Computed values

PBE-D4 gives zeolitic SiO2 (framework type ITW, 12 bridging CF2 units) a stiffness under even strain of 40.6 GPa, a static permittivity of 3.80 and a density of 2.27 g/cm³.
PBE-D4 predicts that Cd ZIF with CH3 at position 2 and H at 4 and 5 has a stiffness under even strain of 5.44 GPa, a static permittivity of 2.10 and a density of 0.923 g/cm³.
PBE-D3 predicts that ATO-type SiO2 containing 6 bridging NH groups has a stiffness under even strain of 33.3 GPa, a refractive index of 1.507 and a static permittivity of 4.01.